Calculated properties

r²SCAN predicts that Al4Rh2LaCa in Amm2, No. 38 has an average Bader volume per Ca atom of 14.2 Å³, an average Bader volume per La atom of 23.1 Å³, an average Bader volume per Rh atom of 33.4 Å³ and an average Bader volume per Al atom of 14.2 Å³.
r²SCAN predicts that Y2Pt6Ge in C2/m has a hyperbolic spectral bandwidth Δ(ħω) of 0.00 eV and an avg. Im ε_inter for λ from 800 to 2500 nm of 36.